Calculated properties

Q: What does r2SCAN meta-GGA give for Y4RuIr3 (I4/mmm)?
A: The volume-normalised absorption cross-section of a small spherical particle in water over 400–700 nm is 24 μm²/μm³ and the volume-normalised absorption cross-section of a small spherical particle in water over 700–1350 nm is 4.6 μm²/μm³.

Q: What does r2SCAN+U+rVV10 give for RbAgMn2Br6 (C2/c)?
A: The magnetic moment per atom is 0.00 μ_B/atom.

Task: estimate the r2SCAN+rVV10 result for MgIn2I6 (R3).
Answer: average Bader charge of Mg 1.68 e, average Bader charge of In 0.94 e and average Bader charge of I -0.59 e

Task: estimate the r2SCAN+rVV10 result for KNaGe2Br6 (C2/c).
Answer: DOS-weighted average of E − E_VBM over occupied Br 4p states -2.21 eV

Task: estimate the r2SCAN meta-GGA result for Fe2AlSi (Pm-3m).
Answer: CIE L* 75, CIELAB a* -3, b* coordinate in CIELAB colour space 6 and CIE 1976 a,b chroma 7

Task: estimate the r2SCAN meta-GGA result for YMgRh2 (P4/mmm).
Answer: volume-normalised absorption cross-section of a small spherical particle in water over 400–700 nm 20 μm²/μm³ and volume-normalised absorption cross-section of a small spherical particle in water over 700–1350 nm 5.7 μm²/μm³

Task: estimate the r2SCAN meta-GGA result for Sr3PtAu (Cmmm).
Answer: average Bader volume per Sr atom 23.8 Å³, average Bader volume per Pt atom 46.9 Å³ and average Bader volume per Au atom 52.0 Å³

Task: estimate the r2SCAN+rVV10 result for Fr2ZrBr6 (Fm-3m).
Answer: average Bader volume per Fr atom 41.3 Å³, average Bader volume per Zr atom 12.6 Å³ and average Bader volume per Br atom 37.9 Å³

Q: What does r2SCAN+rVV10 give for SrLaTe2 (R-3m)?
A: The average Bader charge of Sr is 1.42 e, the average Bader charge of La is 1.56 e and the average Bader charge of Te is -1.49 e.

Task: estimate the r2SCAN meta-GGA result for CaMg2CrN4 (Pmn21).
Answer: modulus of elasticity in shear 49.5 GPa, modulus of elasticity 131 GPa, Poisson ratio (ν) 0.32, calculated density 3.13 g cm⁻³, hydrostatic bulk modulus 118 GPa and universal anisotropy index A^U 0.74

Task: estimate the r2SCAN meta-GGA result for V12RhAl3 (Pmmm).
Answer: shortest V–V distance 2.27 angstrom, minimum vanadium–rhodium bond distance d_min 2.63 angstrom and minimum vanadium–aluminum bond distance d_min 2.64 angstrom

Task: estimate the r2SCAN meta-GGA result for Hf2Ru3Ga (P4/mmm).
Answer: magnitude of the Ga quadrupole coupling constant 14.3 MHz and highest nuclear quadrupole resonance frequency of gallium 7.17 MHz